DFT results

Compound	Space group	Method	E_f [eV per atom]
TlPt2Ac	Pmma	r2SCAN	-0.84
ordered Sr0.5Ca0.5S	P-3m1	r²SCAN+rVV10	-2.37
InFr2Br5	P4/mmm	r²SCAN+rVV10	-1.54
Ni2KGeP	Cm	r2SCAN	-0.42